DFT results

[r2SCAN-D4//ωB97X-D3(BJ)] the gas-phase dissociative ionization e⁻ + Al(OH) → Al + OH⁺ + 2 e⁻ (remark: not checked against measurements): thermochemical onset at 0 K = 18.45 eV
[HSE06-D3(BJ)//r2SCAN+rVV10] Si(100) 2×1 with both atoms of every dimer bearing one H, etch step (*Si)2(*SiH)SiF + F2(g) → (*Si)2SiF2 + *SiHF (F2 breaking the Si-Si dimer bond), 1.18 nm² surface cell (remark: not checked against measurements): reaction energy from the separated reactants to the product = -8.01 eV, reaction energy ΔE = E(product) − E(separated reactants), most favorable site found = -8.05 eV
[r2SCAN-D4//PBE0-D3(BJ)] the gas-phase reaction Zr(CH2SiMe3)(NMe2)3 → Zr(NMe2)3 + CH2SiMe3 (remark: not checked against measurements): BDE at 298 K = 296.4 kJ/mol
[r2SCAN+rVV10] amorphous carbon-doped silicon oxide (SiCOH) with a methyl/Si molar ratio of two thirds (represented by Si27C18O45H54), reaction Si-O + HCl → Si-Cl + H-O of one molecule with one Si-O bond, for one representative 1.62 Å Si–O bond, attacked Si coordinated by 3 O and 1 C, leaving O by 2 Si, Si–O–Si angle 150° (remark: this method missed its lab check on reaction energies; the glass is a bond-switching model): E(product) − E(empty glass) − E(free molecule) = 0.49 eV
[r2SCAN molecular dynamics] Si3N4, recoiling N atom, β-Si3N4 structure, off the threefold axes, bonded to 3 Si, 182-atom cell at 0 K, kicked about 3° off [11-20], 60° from pointing at a bonded neighbour, on a line that passes 1.4 Å from the N atom 2.5 Å ahead, one trajectory after a recoil of 24.8 eV: distance of the primary knock-on atom (PKA) from its initial position at 26.78 fs = 3.28 angstrom, distance of the primary knock-on atom (PKA) from its initial position at 39.28 fs = 3.95 angstrom, distance of the primary knock-on atom (PKA) from its initial position at 58.03 fs = 4.62 angstrom, distance of the primary knock-on atom (PKA) from its initial position at 86.48 fs = 5.03 angstrom, distance of the primary knock-on atom (PKA) from its initial position at 129.68 fs = 4.68 angstrom, distance of the primary knock-on atom (PKA) from its initial position at 197.01 fs = 4.50 angstrom
[RPBE ΔSCF on r2SCAN+rVV10 geometries] pristine copper (111) substrate, C atom (in C2H5S; bonded to 2 H, C and S) of the adsorbed product of the step EtSH → SEt* + H* (EtSH dissociates at a bond to H), θ = 1.14 nm⁻² (remark: not checked against measurements; the product may have lower forms): core-level C 1s binding-energy shift (relative to C bonded to 2 H, C and S in gaseous EtSH, after adding the adsorbate-free surface's work function) = -2.27 eV
[transition-state theory on r2SCAN+rVV10] clean (0001) surface of ruthenium, (ethylcyclopentadienyl)(pyrrolyl)ruthenium adsorbed on a full inhibitor layer of acetic acid (bound by AcOH → C2H3O2* + ½ H2; 7.6 per nm²), less one molecule per cell,, 1.57 nm² periodic slab, gas held at 10 Pa (remark: not checked against measurements; with estimated vibrations): log10 of the equilibrium fractional coverage by the intact molecule at 250 °C, ignoring reactions = -8.8
[r2SCAN + spin-orbit coupling] rocksalt CNb [Fm-3m, cubic] (remark: not checked against measurements): electron-phonon coupling constant λ = 1.05, transport e-ph coupling strength λtr = 1.45, logarithmically averaged phonon energy ħω_log = 23.8 meV [measured: electron–phonon coupling constant = 0.61]
[r2SCAN+rVV10] m-HfO2 (001) slab in vacuum (P21/c, 3 cation layers), clean surface (remark: not checked against measurements; it may have no barrier to the lower form; only metastable): surface stress σs parallel to the 5.09 Å side of the cell (+ tensile, − compressive) = 2.27 N/m, transverse surface stress (90° to the 5.09 Å cell axis, tensile > 0) = 2.08 N/m, shear surface stress along the 5.09 Å cell edge (absolute value) = 4.11 N/m
[HSE06] c-In2O3, oxygen interstitial (O_i), charge +1, spin 1/2, about C1 symmetry, nucleus: In with 6 O at 2.08 to 2.21 Å, 3.15 Å from the atom with the most spin (remark: the isotropic part lacks core polarization): smallest-magnitude principal value of the ¹¹⁵In hyperfine tensor = -25.7 MHz, A(¹¹⁵In) principal value (second largest in magnitude) = -25.8 MHz, largest-magnitude principal component of the indium-115 hyperfine interaction = -26.8 MHz
[transition-state theory on ωB97M-V//r2SCAN+rVV10] Ge(100)-(2×1), with one H on each dimer atom, reaction Ge-H* + SiH3Cl → Ge-SiH3* + HCl, 1.28 nm² cell, gas at 10 Pa (remark: r2SCAN+rVV10 missed its lab check on sticking probabilities; with estimated vibrations): base-10 logarithm of the unimolecular rate constant from the adsorbed state in s⁻¹ at 250 °C = -5.1
[PBEsol ΔSCF on r2SCAN+rVV10 geometries] SiO2(101) (α-cristobalite, single SiOH: 4.9 nm⁻²), surface O atom (bonded to Si, and to Al of the adsorbate; 0.3 Å below the adsorbate-free surface's top heavy atom) beside the adsorbed product of the step O-SiMe3* + AlMe3 → O-AlMe2* + SiMe4 (earlier: SiMe3(NMe2) binds at O-H and loses NMe2 as HNMe2), θ = 0.61 nm⁻² (remark: its lab check passed, but had no case like this; the product may have lower forms): O 1s binding energy (referenced to the vacuum level of the adsorbate-free surface, calibrated to one measured line) = 536.65 eV, ΔEB(O 1s) relative to the substrate line = -1.29 eV